{"compound": "β-Si3N4(0001) with 6.0 F and 6.0 NH per nm²", "system": "etch step (*N)SiF3 + CHF3(g) → *N(CHF2) + SiF4(g) (CHF3 breaking the last Si-N back bond; once the site has reacted with 2 HF), 1.50 nm² cell", "method": "rev-vdW-DF2//r2SCAN+rVV10", "remark": "not checked against measurements", "adsorption energy of the unreacted molecule (negative = exothermic) [eV]": -0.29, "ΔE_rxn (separated reactants → separated products) [eV]": -0.46, "reaction energy from the separated reactants to the separated products, at the best site found [eV]": -0.68, "reaction energy before product desorption, relative to the separated reactants [eV]": -0.70}
{"compound": "ZnInGaO4", "space_group": "R3m", "system": "Zr on In's site, ordered model, charge +1", "method": "r2SCAN + T-matrix", "remark": "not checked against measurements; the defect's scattering is probably a little low; a weak resonance can come from the cell's size; the change in the bonds probably reaches beyond the atoms calculated; the real, disordered material conducts heat much less well", "resonance frequency for phonon scattering [THz]": 2.3}
{"compound": "Hf0.5Zr0.5O2 (Pca2₁) doped with Sn at 12.5% of the cation sublattice", "system": "fully relaxed (zero stress), one Hf14Zr14Sn4O64 SQS realization, single ferroelectric domain, Voigt axes 1 ∥ long lattice vector and 3 ∥ P counted from fluorite", "method": "r²SCAN", "remark": "not checked against measurements", "piezoelectric coefficient d33 [pm/V]": -4.2, "piezoelectric coefficient d31 [pm/V]": -13.6, "piezoelectric coefficient d32 [pm/V]": -1.3, "piezoelectric coefficient d15 [pm/V]": -7.6, "piezoelectric coefficient d24 [pm/V]": 4.9, "effective piezoelectric coefficient d33,f of a clamped film along c [pm/V]": -6.29}
{"compound": "clean Si(001)-2×1", "system": "band of the symmetric C-H stretch of CH3 bonded to Si (one mode per cell) at the reacting site after the step SiH3CH3(g) → SiH2CH3* + H* (at neighbouring atoms of two dimers in one row (bare Si and bare Ge)), 2.4 nm² cell", "method": "GGA-PBEsol", "remark": "not checked against measurements; the product may have lower forms", "infrared intensity I⊥ (per cell, field perpendicular to the surface plane) [km/mol]": 0.0}
{"compound": "indium arsenide", "space_group": "F-43m, #216", "system": "B substituting for In at the (110) antiphase boundary, with an in-plane translation away from the ideal structure, q = 0", "method": "HSE06 on r2SCAN geometries", "remark": "not checked against measurements; the reference site may not be converged", "ΔE_seg (site adjacent to the fault plane, nearest position, negative = segregation favored) [eV]": -0.301}
{"compound": "nickel disilicide(331) surface", "space_group": "Fm-3m, #225", "system": "outer planes as cut: Si/Ni/Si/Si at depths of 0.0/0.3/0.6/1.2 Å", "method": "RPBE//rev-vdW-DF2", "remark": "not checked against measurements", "surface formation energy [J/m²]": 0.97}
{"compound": "F_O in amorphous Ga-Zn oxide (Ga:Zn = 1:1)", "system": "original O-site coordination: 1 Ga + 2 Zn at 1.80, 1.85 and 1.96 Å, respectively", "method": "HSE06 (relaxed in HSE06)", "remark": "a learned potential made the glass; not checked against measurements; one site in one model; the ion has left its site, so it's more like an interstitial near a neutral vacancy; includes a lasting rearrangement of the glass", "(+1/−1) thermodynamic transition level below the conduction band edge [eV]": -0.05}
{"compound": "magnesium oxide", "space_group": "Fm-3m, #225", "system": "O primary knock-on atom (PKA), primary knock-on atom with 6 bonds to Mg, initial velocity along [-0.73 -0.14 -1], 37° from head-on with a bonded neighbor, aimed 0.6 Å wide of the O atom 2.9 Å ahead, 184-atom system at 0 K", "method": "r2SCAN molecular dynamics", "maximum PKA displacement at a recoil energy of 11.9 eV [angstrom]": 1.31, "maximum PKA displacement at a recoil energy of 17.2 eV [angstrom]": 1.78, "maximum PKA displacement at a recoil energy of 20.6 eV [angstrom]": 2.34, "maximum PKA displacement at a recoil energy of 24.8 eV [angstrom]": 3.23, "maximum PKA displacement at a recoil energy of 27.1 eV [angstrom]": 3.41, "maximum PKA displacement at a recoil energy of 29.7 eV [angstrom]": 3.39}
{"compound": "amorphous HfO2 with 6.7 OH per nm²", "system": "reaction [C4H10O3P]H* + Hf(NEtMe)4 → [C4H10O3P]Hf(NEtMe)3* + HNEtMe (Hf(NEtMe)4 = tetrakis(ethylmethylamido)hafnium) at a full inhibitor layer of butylphosphonic acid (bound by BuPO3H2 + OH* → PC4H10O3* + H2O; 3.3 per nm²), 1.19 nm² cell, gas at 10 Pa", "method": "transition-state theory on ωB97M-V//r2SCAN+rVV10", "remark": "not checked against measurements; from a constrained structure, not a true saddle; one patch of a glass that a learned potential made; with estimated vibrations", "Arrhenius activation energy of the reaction from the adsorbed state at 250 °C [eV]": 0.51, "log10 of the rate constant from the adsorbed state in s⁻¹ at 250 °C": 4.5, "log10 of the back-reaction rate constant in s⁻¹ at 250 °C": -1.4, "log10 of the reactive uptake coefficient at 250 °C": -8.3}
{"compound": "H2F3⁻ attack on a Si(OSiH3)F2-OSiH3 cluster representing SiO2 with Si–O bond rupture in aqueous medium", "system": "microsolvated by 3 extra waters, 1 mol/L etchant, associative route", "method": "ωB97M-V/C-PCM//B3LYP-D4", "remark": "this method missed its lab check", "Gibbs free energy of the reactant complex relative to the separated reactants at 25 °C [kJ mol⁻¹]": 27.0, "ΔG‡(TS1) vs. separated reactants (Si–F formation + H transfer, 25 °C) [kJ mol⁻¹]": 44.0, "ΔG of the first intermediate (adduct) vs. separated reactants at 25 °C [kJ mol⁻¹]": 13.4, "Gibbs free energy of TS2 (Si–F bond formation and 2 H transfers) relative to the separated reactants at 25 °C [kJ mol⁻¹]": 37.9, "Gibbs free energy of the second intermediate (adduct) relative to the separated reactants at 25 °C [kJ mol⁻¹]": 12.3, "G(INT3, adduct) − G(separated reactants) at 25 °C [kJ mol⁻¹]": 14.6}
{"compound": "SiF3-NH2 + H3PO4 reaction in water (Si–N bond breaking, silicon nitride cluster model)", "system": "3 added explicit waters, c(etchant) = 1 mol/L, associative path instead of the lowest path located", "method": "r2SCAN-D4/SMD//B3LYP-D4", "remark": "this method missed its lab check; rough, as a constrained structure stands in for a saddle; ωB97M-V's Si-N barriers are far below those from measured etch rates", "Gibbs free energy of activation ΔG‡ at 25 °C for the greatest climb from the reactants or any previously reached minimum [kJ mol⁻¹]": 77.3}
{"compound": "C54 TiSi2(001) with one adsorbed O atom per cell", "system": "157 Å² surface cell, with a the shortest axis and c the longest", "method": "PBEsol + Boltzmann transport", "remark": "the same calculation in r2SCAN missed its lab check on pure metals; the bare face reconstructs in this cell", "surface diffuseness 1 − p (0 = fully specular)": 0.536, "direction-averaged (ρ − ρ_bulk)·d per surface of a thick film [μΩ cm nm]": 8.84, "surface-scattering contribution to the resistivity–thickness product per surface, thick-film limit, current along [100] [μΩ cm nm]": 8.91, "surface-scattering contribution to the resistivity–thickness product per surface, thick-film limit, current along [010] [μΩ cm nm]": 8.78, "σ_diff per defect [Å²]": 45.6, "Δ(ρt) relative to the clean surface, per defect per nm² [μΩ cm nm]": 7.52}
{"compound": "HfZrO4", "space_group": "Pc", "system": "F on O's site next to F on O's site, polar orthorhombic phase, Hf and Zr in alternate (001) planes, charge -2, on the O site with 2 Zr at 2.04 to 2.16 Å and 1 Hf at 2.13 Å and the O site with 2 Zr at 2.03 to 2.16 Å and 1 Hf at 2.13 Å, atom: F with 1 Hf at 2.16 Å, 2 Zr at 2.20 to 2.37 Å, 4 O at 2.52 to 2.75 Å and 1 F at 2.53 Å, part of the defect", "method": "r2SCAN ΔSCF", "remark": "such values missed their lab check, which had only other elements", "F 1s core-level shift with respect to F_O in the +1 charge state [eV]": -0.80, "initial-state F 1s binding-energy shift with respect to the F_O defect with charge +1 [eV]": -0.68, "final-state contribution to the F 1s core-level shift relative to F on the O site in charge state +1 [eV]": -0.12}
{"compound": "reaction H2O2 + GeH3(GeH3) → H2O + GeH2(OH)(GeH3) in aqueous solution", "system": "1 molar in pure water, molecules treated as undissociated, explicit solvent omitted", "method": "PBE0-D3(BJ)/SMD//B3LYP-D4", "remark": "checked against only a few measurements", "G(products) − G(reactants) at 25 °C [kJ mol⁻¹]": -348.7}
{"compound": "wurtzite AlN", "space_group": "P63mc", "system": "O on N's site next to a vacancy of N, in its lowest form at each charge", "method": "HSE", "remark": "the pair may not be bound; not checked against measurements", "variation in defect formation energy with Fermi level at the top of the valence band, charge state +2, isotropic volume change of -1.5% [meV]": -19, "variation in defect formation energy with Fermi level at the top of the valence band, charge state +2, isotropic volume change of +1.5% [meV]": 9, "strain-induced shift in formation energy under -2% in-plane biaxial strain on (001), q = +2, EF = E_VBM [meV]": -385, "strain-induced shift in formation energy under +2% in-plane biaxial strain on (001), q = +2, EF = E_VBM [meV]": 306, "ΔE_form (-1% strain, uniaxial stress ∥ [100], q = +2, EF at VBM, most stable orientation) [meV]": -83, "ΔE_form (+1% strain, uniaxial stress ∥ [100], q = +2, EF at VBM, most stable orientation) [meV]": 57}
{"compound": "α-PbO2-type TiO2 with 4 Al for Ti and 2 O vacancies in 12 formula units", "system": "single stress-free SQS cell, P1", "method": "r2SCAN+rVV10", "remark": "not checked against measurements; the α-PbO2-type cell is partly reconstructed; the α-PbO2-type cell's phonons weren't tested", "lattice constant along the shortest axis [angstrom]": 4.866, "length of the intermediate cell axis [angstrom]": 4.932, "longest lattice parameter [angstrom]": 5.501, "formula unit volume Vfu [Å3]": 31.74, "maximum atomic displacement from ideal positions [angstrom]": 0.76}
{"compound": "the reaction SiCl3N(CH3)2* → N(CH3)2* + SiCl3* on Si-terminated MnP-type RhSi(011) (axes b < a < c)", "method": "harmonic transition-state theory on RPBE//rev-vdW-DF2", "remark": "further bonds break past the saddle", "300 °C reverse rate constant per site at unit coverages, log10(k/s⁻¹)": -2.1, "log₁₀ of the surface reaction probability per collision from the gas phase at 300 °C": -16.2}
{"compound": "the gas-phase dissociative ionization e⁻ + P(OH)2 → P(OH)⁺ + OH + 2 e⁻", "method": "ωB97M-V//ωB97X-D3(BJ)", "remark": "not checked against measurements", "Eth (thermochemical, 0 K) [eV]": 12.42}
{"compound": "AlH(CH3)2Cl* + Ir(CO)3* -> Al(CH3)2Cl* + IrH(CO)3* on Al/Ir-terminated IrAl (110)", "method": "optB88-vdW//rev-vdW-DF2", "remark": "the same calculation in rev-vdW-DF2 missed its lab check; a bond is so stretched that an adsorbate may be little more than its pieces", "activation barrier with respect to the separately adsorbed reactants [eV]": 1.05}
{"compound": "amorphous gallium-zinc oxide (1:2 Ga:Zn)", "system": "O atom (bonded to 2 Ga and 2 Zn at 1.85 to 2.08 Å), quenched structure 1, no defects", "method": "r²SCAN", "remark": "such values missed their lab check; a learned potential made the glass", "nuclear quadrupole coupling constant C_Q of ¹⁷O [MHz]": -3.94, "EFG tensor asymmetry": 0.60}
{"compound": "Si(001) with an overlayer of Si3N4", "system": "N atom (bonded to 1 H at 1.02 Å and 2 Si at 1.70 to 1.72 Å; at the interface) in a stack", "method": "HSE06 ΔSCF", "remark": "atoms' shifts narrowly missed their lab check; one small model of the interface", "nitrogen 1s binding energy minus its average over the interior of the amorphous Si3N4 layer [eV]": -0.51}
{"compound": "gaseous Ta(NH2)", "system": "name: amidotantalum", "method": "CCSD(T)//ωB97X-D3(BJ)", "remark": "not checked against measurements", "vertical electron affinity (VEA) [eV]": 0.24, "adiabatic EA [eV]": 0.30, "vertical detachment energy of the anion [eV]": 0.35}
{"compound": "electron-induced loss of a singly charged chlorine cation from gas-phase TiCl2(NH2)2 leaving neutral TiCl(NH2)2 and 2 free electrons", "method": "CCSD(T)//ωB97X-D3(BJ)", "remark": "not checked against measurements; some of this molecule's thresholds have a large triples correction", "Eth (thermochemical, 0 K) [eV]": 17.26}
{"compound": "corundum (alumina)", "system": "Hf_Al center, total spin moment of 0 μB in the +1 charge state and 1 μB in the 0 charge state", "method": "HSE", "remark": "such values missed their lab check", "emission bandwidth at 0 K for hole capture by a center of charge 0 [eV]": 0.71}